Simulation summary

Co2ScB2 in I4/mmm, No. 139 by PBEsol, at 300 K with vibrations => vibrationally corrected PBEsol equilibrium volume at 300 K 10.02 Å³/atom
Sr2IrO4 in I4/mmm by DFT-r2SCAN => formation enthalpy -2.17 eV/atom
(111)-oriented InCu4Ca surface in F-43m, No. 216 by DFT-PBEsol => surface energy 1.23 J m-2
AlAgSeS in Cc, No. 9 by strained cells' levels (r2SCAN, without spin-orbit coupling) => electron deformation potential 5.1 eV